Calculated properties

When Ge₂SiSb₃ in C2/m, monoclinic is calculated with r2SCAN+D4, the bulk modulus is 27 GPa.

We ran r2SCAN+rVV10 on HfTi₃N in Pmn2₁, orthorhombic and found that its bulk modulus is 147 GPa.

When Nb₄O₅ in P4₂/nmc, tetragonal is calculated with GGA-PBEsol, the bulk modulus is 248 GPa.

When Y₂W₂C₃ in C2/m, monoclinic is calculated with r²SCAN, the bulk modulus is 178 GPa.